PBE predicts that Ti3Se2O4 (C2, #5) (-1.5% (001) biaxial strain) has an E(ε) − E(0) of 1.550 meV atom⁻¹ and an average in-plane stress (tensile positive) of -0.597 GPa.

PW91 predicts that ZrPtAs2Cl2 (P2/m) (at 6 GPa) has an electronic density of states near the Fermi level (within about 0.2 eV) of 0.346 states/eV per atom.

PET-OMat-S (machine-learned potential) predicts that PtRu3GeSi3 (Pm, #6) has a formation energy from the elements of -0.53 eV/atom.

PBE+D3(BJ) gives 3R-MoSe2 an atomic volume of 19.7 Å³/atom.

MACE-MPA-0 (machine-learned potential) gives SnGe2SiO8 (Imm2, #44) (+1.5% (100) biaxial strain) an E(ε) − E(0) of 7.109 meV atom⁻¹ and an average in-plane stress (tensile positive) of 7.366 GPa.

r2SCAN gives Y2Ni8GaAl intermetallic (Cmmm, #65) an electronic density of states near the Fermi level (within about 0.4 eV) of 0.619 states/eV per atom.

PET-OMat-S (machine-learned potential) gives Sc3NTe3 (P-62m) (remark: without LO-TO splitting) a maximum zone-center phonon frequency (no LO-TO splitting) of 624 cm^-1.

PBEsol predicts that hcp Hf (P6_3/mmc, #194) has a ρλ perpendicular to the c-axis of 15.12 10⁻¹⁶ Ω m² and a ρλ along the c-axis of 11.30 10⁻¹⁶ Ω m².